Computed values

Formula	Space group	Case	Method	Remark	Result
amorphous In-Ga-Zn oxide (In:Ga:Zn = 2:1:2)	-	O atom (of a hydroxyl; neighbours Zn at 2.07 Å (which has 4 O), In at 2.13 Å (6 O), In at 2.19 Å (5 O); H at 0.998 Å; 1.0 Å from the defect) at interstitial H (charge +1; as a hydroxyl; nearest metals Zn at 2.4 Å, Zn at 2.4 Å, In at 2.5 Å, In at 2.6 Å and Ga at 2.7 Å), 1 eV broadening, energy scale calibrated to ZnO's measured peak	r²SCAN with half a core hole	such values missed their lab check; a learned potential made the glass	O K-edge onset energy (σ = 0.25 Mb) 533.90 eV; normalized first moment of the O K-edge XAS spectrum over 528–548 eV 540.30 eV; position of the 1st of 3 absorption peaks at the O K edge 535.5 eV; energy of the 2nd of 3 peaks in the O K-edge XANES 537.7 eV; position of the 3rd of 3 oxygen K-edge X-ray absorption peaks 540.1 eV
α-cristobalite SiO2(101) with 4.9 single silanols per nm²	-	N atom (in C4H13N2O3Si; bonded to 2 C and Si) of the adsorbed product of the step O-SiH(NMe2)2* + O3 → O-Si(NMe2)2(OOOH)* (earlier: SiH(NMe2)3 binds at O-H and loses NMe2 as HNMe2), coverage 0.61 per nm²	r²SCAN ΔSCF on r²SCAN+rVV10 geometries	not checked against measurements; the product may have lower forms	N 1s CLS (ref.: N bonded to 2 C and Si in SiH(NMe2)3 gas) 0.56 eV; N 1s core-level shift in the initial-state approximation, referenced to N bonded to 2 C and Si in gaseous HSi(NMe2)3 1.06 eV; final-state effect in the N 1s core-level binding energy shift with respect to N coordinated to 2 C and Si in gas-phase 3DMAS -0.50 eV
amorphous In-Ga-Zn oxide (In:Ga:Zn = 1:2:1)	-	O atom (bonded to 2 Ga and 1 Zn; 3.78 Å from the defect) at interstitial H (charge -1; as a hydroxyl; nearest metals Zn at 2.3 Å, Ga at 2.6 Å, In at 2.7 Å, In at 2.7 Å and In at 2.8 Å)	r2SCAN	such values missed their lab check; a learned potential made the glass; metals trap two of the electrons, and in HSE06 such forms are almost never as stable as charge +1; includes a lasting rearrangement of the glass	¹⁷O quadrupole coupling constant (C_Q) 6.13 MHz; asymmetry η_Q of the quadrupole coupling tensor 0.51
SiC	F-43m	F interstitial at the Si-core 30° Shockley partial dislocation, Burgers vector 1/6⟨112⟩, line along ⟨110⟩, glide plane (111), core structure: glide set, with its core atoms paired along the line, one defect per 12.3 Å of line	r2SCAN	this method missed its lab check in Si	defect–dislocation binding energy at E_F = E_V + 0.49 eV, positive for attraction 3.72 eV; defect–dislocation binding energy at E_F = E_V + 1.72 eV, positive for attraction 1.71 eV
Ru	P63/mmc	cleavage through a sheet of Co on Ru sites in the (0001) plane, 7.9 Co per nm² or 1 per 2 primitive cells of the plane, neutral cell, cut between atomic planes 2.13 Å apart, with Co on the relaxed surface after cleaving	r2SCAN	-	workfunction (of the face with Co) 4.70 eV
elementary step CH3CH2I* → C2H5* + I* on CH2CHCH2-covered Mo(110) with 2.7 preadsorbed CH2CHCH2 per nm²	-	surface cell area 1.12 nm²	RPBE//rev-vdW-DF2	any barrier to entering the layer is left out	E_a,app (from the gas-phase reactant) 0.23 eV
Sb6/Rh(111)	-	minimum-energy surface-parallel geometry	PBEsol	-	shortest intracluster Sb–Sb distance 3.07 angstrom; shortest distance to a surface Rh atom 2.49 angstrom; Bader charge transfer from the cluster to the support (positive when the cluster loses electrons) 2.27 e; net Hirshfeld spin moment of the cluster 0.0 μ_B; E_adh (vs. isolated cluster at its as-adsorbed geometry, positive if bound) 20.80 eV
holmium-doped HfO2 in the polar Pca2_1 phase, Ho on 12.5% of cation sites with compensating V_O on 3.12% of O sites	-	no applied stress, random alloy modelled by one Hf28Ho4O62 SQS, single-domain, axis convention: 1 the longest axis, 3 parallel to P on the fluorite-referenced branch	PBEsol	not checked against measurements	piezoelectric stress constant e33 -0.62 C m⁻²; piezoelectric stress constant e31 0.04 C m⁻²; piezoelectric stress constant e32 -0.99 C m⁻²; piezoelectric stress constant e15 0.27 C m⁻²; piezoelectric stress constant e24 0.70 C m⁻²
dimerized Si(100) (2×1) with a monolayer of F, one on each dimer atom	-	C atom (bonded to 3 H and N; C-N 1.44 Å; one of 6 alike) of intact adsorbed Zr(NMe2)4, adsorbed at a surface density of 0.85 × 10¹⁴ per cm²	r²SCAN on r²SCAN+rVV10 geometries	at best metastable, as a reacted form is lower	Q_Bader of C (ground state) 0.37 e; QTAIM charge of C in the presence of the core hole, including the hole's charge -0.73 e; Bader electrons gained by the adsorbate upon core-hole creation (overestimates the charge transfer) 0.10; spread of the C 1s initial-state shifts across like atoms (highest minus lowest) 0.46 eV
a single Mo adatom on Pt(111) under 1.5% of biaxial compression	-	-	PBEsol	the same calculation in r2SCAN+rVV10 missed its lab check on metal adatoms	adsorption energy relative to the free atom (negative = bound) -5.131 eV
interstitial chlorine in amorphous indium gallium zinc oxide (In:Ga:Zn = 5:1:6)	-	at a site where it rests at charge -1 as a chloride ion, with Cl bonded to Zn at 2.42 Å, Ga at 2.63 Å, Zn at 2.79 Å, In at 2.84 Å, Fermi level at the conduction band minimum, against ½Cl2	r2SCAN	a learned potential made the glass; not checked against measurements; one site in one model	defect formation energy, q = -1 -1.09 eV
reconstructed clean monoclinic HfO2(001) in which each replaced O then gave way to 2 Br, at 2.8 per nm²	-	recoil ejection of Br from the surface, momentum imparted along the outward normal to the topmost atom, Br, held to the surface by 1 Br-Hf bond, 1.06 nm² surface cell at 0 K	r²SCAN molecular dynamics	not checked against measurements; the fragment may still share charge with the slab where its flight was stopped	estimated residual outward kinetic energy of Br after escape, for a recoil energy of 5.589 eV 0.01 eV
amorphous ternary oxide containing indium and zinc in a mole ratio of 1 to 2	-	O atom (bonded to 3 In and 1 Zn; 3.28 Å from the defect) at an O vacancy (charge 0; the missing O was bonded to 3 Zn; nearest metals Zn at 1.5 Å, Zn at 1.7 Å, Zn at 1.7 Å, Zn at 2.9 Å and Zn at 3.2 Å)	LAK on r²SCAN geometries	such values missed their lab check; a learned potential made the glass	¹⁷O quadrupole coupling constant (C_Q) -2.05 MHz
β-Si3N4(0001) surface terminated with 6.0 NH2 and 6.0 NH per nm²	-	band of the bend of NH bonded to two Si (the higher in wavenumber of 2 such; 3 modes per cell) at the reacting site after the step N-H* + SiHCl3 → N-SiHCl2* + HCl, cell area 1.5 nm²	r²SCAN+rVV10	such values missed their lab check in r2SCAN+rVV10; the product may have lower forms	ν̃_harm of the band's lowest-wavenumber component 1180 1/cm; ν̃_harm of the band's highest-wavenumber component 1236 1/cm; band position in the harmonic approximation with the electric vector perpendicular to the surface 1223 1/cm; harmonic wavenumber ν̃ probed by an in-plane electric field 1195 1/cm
reaction Ir(CH2CHCHCH2)(Cp)* → Ir(cyclo[CCHCHCHCH])(CH2CHCHCH2)* + H* on Ir(111) precovered with 7.4 O per nm²	-	surface cell area 1.61 nm²	harmonic transition-state theory on rev-vdW-DF2	this method missed its lab check on clean surfaces' barriers; any barrier to entering the layer is left out; may be too fast, as any rise to the separated fragments isn't counted	base-10 logarithm of the reaction probability per incident gas molecule at 300 °C, if not blocked by the layer 0.0
(0001)-oriented AlN with three-quarters of a monolayer of fluorine atoms, referenced to the topmost aluminum layer	-	N atom (bonded to H and 2 C, and to Al of the surface; donating 2 H bonds to F) of intact adsorbed HNMe2, adsorbed at a surface density of 1.00 × 10¹⁴ per cm²	r²SCAN ΔSCF on r²SCAN+rVV10 geometries	its lab check passed, but had no case like this; the slab has an unscreened polarization field; the slab's own field lowers the top's lines by roughly 0.55 eV against the substrate's; a bond of the surface opens	E_B(N 1s) (adsorbate-free surface E_vac = 0, calibrated to one experimental line) 406.17 eV; nitrogen 1s core-electron binding energy shift (ΔCEBE) from the same level in the substrate 2.84 eV; initial-state N 1s chemical shift referenced to the substrate signal 1.84 eV